{"formula": "Nb4BSi", "sg": "P4/mcc", "case": "(101) surface, 3.8 Å film", "xc": "GGA-PBEsol", "density of states within about 0.2 eV of the Fermi level [states/eV per atom]": 0.784}
{"formula": "tetragonal intermetallic MgPtIn", "sg": "I4mm", "case": "(1 0 0) slab, 13.9 Å thick", "xc": "r2SCAN+SOC", "density of states within about 0.2 eV of the Fermi level [states/eV per atom]": 0.260}
{"formula": "TaWGe", "sg": "P-62m", "case": "(10-10) surface, 18.3 Å film", "xc": "r²SCAN", "density of states within about 0.2 eV of the Fermi level [states/eV per atom]": 0.436}
{"formula": "Ag2Zn8Ga", "sg": "C2/m", "case": "(100) surface, 6.7 Å film", "xc": "HSE", "density of states within about 0.2 eV of the Fermi level [states/eV per atom]": 0.236}
{"formula": "tetragonal intermetallic CaIn2Ir4Sn4", "sg": "I-42m", "case": "(0 0 1) slab, 9.6 Å thick", "xc": "r²SCAN", "remark": "doubtful", "density of states within about 0.2 eV of the Fermi level [states/eV per atom]": 0.496}
{"formula": "full-Heusler TiRu2Ge", "case": "(1 1 0) slab, 4.3 Å thick", "xc": "GGA-PBEsol", "density of states within about 0.2 eV of the Fermi level [states/eV per atom]": 0.721}
{"formula": "tetragonal titanium monotelluride", "sg": "P4/nmm", "xc": "r²SCAN", "density of states within about 0.2 eV of the Fermi level [states/eV per atom]": 0.637, "mean Fermi velocity [10⁵ m/s]": 2.363}
{"formula": "tetragonal intermetallic Hf5In3", "sg": "P4/mmm", "xc": "BLYP", "density of states within about 0.2 eV of the Fermi level [states/eV per atom]": 0.922}
{"formula": "CrAl4", "case": "(101) film, about 12 Å thick ({215} on the underlying tetragonal axes), with Au for the outermost Al", "xc": "vdW-DF-cx", "density of states within about 0.2 eV of the Fermi level [states/eV per atom]": 0.597, "spin polarisation near the Fermi level [%]": -8.27, "largest spin moment on one atom [μB]": 2.936}
{"formula": "IrCo2NiGa4", "sg": "R-3m", "xc": "r2SCAN+rVV10", "density of states within about 0.2 eV of the Fermi level [states/eV per atom]": 0.247, "spin polarisation near the Fermi level [%]": 11.34, "largest spin moment on one atom [μB]": 1.098}
{"formula": "YZrB4", "sg": "P6/mmm", "xc": "GGA-PBEsol", "density of states within about 0.2 eV of the Fermi level [states/eV per atom]": 0.236, "shear modulus (Hill average) [GPa]": 202.2, "Young's modulus (Hill average) [GPa]": 458.1, "elastic constant C11 [GPa]": 489.4, "elastic constant C12 [GPa]": 45.80, "elastic constant C13 [GPa]": 102.6}
{"formula": "Pt5Ni", "case": "(010) film, about 12 Å thick", "xc": "vdW-DF2", "density of states within about 0.2 eV of the Fermi level [states/eV per atom]": 1.615, "spin polarisation near the Fermi level [%]": -30.08, "largest spin moment on one atom [μB]": 0.661}
{"formula": "Sc4RhPd2Ga", "sg": "R-3m", "xc": "GGA-PBEsol", "density of states within about 0.2 eV of the Fermi level [states/eV per atom]": 0.570, "shear modulus (Hill average) [GPa]": 39.56, "Young's modulus (Hill average) [GPa]": 106.9, "elastic constant C11 [GPa]": 179.2, "elastic constant C12 [GPa]": 95.12, "elastic constant C13 [GPa]": 83.43}
{"formula": "IrNiCuAl", "case": "(110) film, about 8 Å thick, with Co for the outermost Al", "xc": "GGA-PBEsol", "density of states within about 0.2 eV of the Fermi level [states/eV per atom]": 0.960, "spin polarisation near the Fermi level [%]": -42.54, "largest spin moment on one atom [μB]": 1.924}
{"formula": "Zr2PbC MAX phase", "xc": "HSEsol", "density of states within about 0.2 eV of the Fermi level [states/eV per atom]": 0.350}
{"formula": "orthorhombic Ag2AsS3", "sg": "Imm2", "case": "(0 1 0) slab, 11.4 Å thick", "xc": "HSE", "density of states within about 0.2 eV of the Fermi level [states/eV per atom]": 0.102}
{"formula": "trigonal HfZrCN", "sg": "P3m1", "xc": "HSE", "density of states within about 0.2 eV of the Fermi level [states/eV per atom]": 0.206}
{"formula": "tetragonal vanadium cobalt nickel silicide V2CoNi2Si4", "sg": "I4mm", "case": "(1 0 0) slab, 7.5 Å thick", "xc": "r²SCAN", "density of states within about 0.2 eV of the Fermi level [states/eV per atom]": 0.418, "spin polarisation near the Fermi level [%]": 19.92, "largest spin moment on one atom [μB]": 2.260}
{"formula": "tetragonal intermetallic Pd5Zn4Al", "sg": "P4/mmm", "case": "(1 1 0) slab, 4.4 Å thick", "xc": "optB88-vdW", "density of states within about 0.2 eV of the Fermi level [states/eV per atom]": 0.433}
{"formula": "trigonal intermetallic La3In2Ga", "sg": "P-3m1", "case": "(10-10) slab, 18.8 Å thick", "xc": "LDA", "density of states within about 0.2 eV of the Fermi level [states/eV per atom]": 0.713}
{"formula": "tetragonal vanadium nitride V4N3", "sg": "I4/mmm", "case": "(1 0 0) slab, 8.1 Å thick", "xc": "HSE", "density of states within about 0.2 eV of the Fermi level [states/eV per atom]": 0.337}
{"formula": "Co3Ni2O8", "sg": "C2/m", "case": "(100) surface, 8.9 Å film", "xc": "GGA-PBEsol", "density of states within about 0.2 eV of the Fermi level [states/eV per atom]": 0.583, "spin polarisation near the Fermi level [%]": 64.14, "largest spin moment on one atom [μB]": 0.882}
{"formula": "hexagonal tantalum cobalt germanide TaCo6Ge6", "sg": "P6/mmm", "case": "(10-11) slab, 11.2 Å thick", "xc": "HSE", "density of states within about 0.2 eV of the Fermi level [states/eV per atom]": 0.321}
{"formula": "Zr4RhGa", "sg": "I422", "case": "(100) surface, 16.6 Å film", "xc": "GGA-PBEsol", "density of states within about 0.2 eV of the Fermi level [states/eV per atom]": 1.002}
{"formula": "tetragonal YRu2GeSi", "sg": "I4mm", "xc": "r2SCAN+rVV10", "density of states within about 0.2 eV of the Fermi level [states/eV per atom]": 0.473}
{"formula": "tetragonal barium silver indium selenide BaAg2InSe4", "sg": "I-42m", "case": "(1 0 0) slab, 7.2 Å thick", "xc": "HSE", "density of states within about 0.2 eV of the Fermi level [states/eV per atom]": 0.590}
{"formula": "tetragonal intermetallic TiTaNbRu3", "sg": "P4mm", "case": "(1 1 0) slab, 8.6 Å thick", "xc": "r2SCAN+SOC", "remark": "doubtful", "density of states within about 0.2 eV of the Fermi level [states/eV per atom]": 0.839}
{"formula": "tetragonal intermetallic TiNi4", "sg": "I4/m", "case": "(1 1 0) slab, 15.9 Å thick", "xc": "WC", "density of states within about 0.2 eV of the Fermi level [states/eV per atom]": 1.197}
{"formula": "tetragonal lanthanum platinum germanide LaPtGe3", "sg": "I4mm", "case": "(1 0 0) slab, 4.5 Å thick", "xc": "HISS", "density of states within about 0.2 eV of the Fermi level [states/eV per atom]": 0.344}
{"formula": "tetragonal scandium cobalt aluminum germanide Sc2CoAl4Ge2", "sg": "I4/mmm", "case": "(1 0 0) slab, 8.0 Å thick", "xc": "GGA-PBEsol", "density of states within about 0.2 eV of the Fermi level [states/eV per atom]": 0.631}
{"formula": "trigonal lanthanum gallium silicide LaGa2Si2", "sg": "P-3m1", "case": "(10-11) slab, 13.0 Å thick", "xc": "rev-vdW-DF2", "density of states within about 0.2 eV of the Fermi level [states/eV per atom]": 0.354}
{"formula": "tetragonal intermetallic Pt2Ag3", "sg": "I4/mmm", "xc": "r2SCAN+SOC", "density of states within about 0.2 eV of the Fermi level [states/eV per atom]": 0.472}